First-principles data

Cs2B12Br12 (space group R-3); r2SCAN+rVV10; EFG V_zz (Cs) 6.10 ×10²¹ V/m²; electric field gradient asymmetry η at the cesium nucleus 0.00; Cs quadrupolar coupling magnitude 0.506 MHz; highest nuclear quadrupole resonance frequency of cesium 0.108 MHz
rhombohedral RaAmO3 (space group R-3c, #167); r2SCAN; EFG V_zz (Ra) 4.91 ×10²¹ V/m²; electric field gradient asymmetry η at the radium nucleus 0.24; EFG V_zz (O) 2.73 ×10²¹ V/m²; electric field gradient asymmetry η at the oxygen nucleus 0.12; O quadrupolar coupling magnitude 1.69 MHz; highest nuclear quadrupole resonance frequency of oxygen 0.505 MHz